Calculated properties

Compound & System & Method & Remark & Principal ¹⁷⁵Lu hyperfine coupling smallest in magnitude [MHz] & Principal ¹⁷⁵Lu hyperfine value (middle in size) [MHz] & Principal ¹⁷⁵Lu hyperfine value (largest in size) [MHz] \\
\hline
baddeleyite-type HfO$_{2}$ & (Lu$_{Hf}$ + Y$_{Hf}$) complex, charge -1, spin 1/2, about C1 symmetry, nucleus: Lu with 7 O at 2.16 to 2.29 Å, part of the defect, 2.24 Å from the atom with the most spin & HSE06 & this charge is never the stable one; the isotropic part lacks core polarization & -29.0 & -32.0 & -34.1 \\